First-principles data

| formula | system | functional | remark | ΔE, separated reactants → adsorbed products, annealed surface [eV] |
|---|---|---|---|---|
| pristine W(110) | reaction Hf(OtBu)4 → Hf(OtBu)3* + OtBu* (Hf(OtBu)4 = tetrakis(tert-butoxo)hafnium), lateral cell area: 1.48 nm² | r²SCAN+rVV10 | not checked against measurements | -3.65 |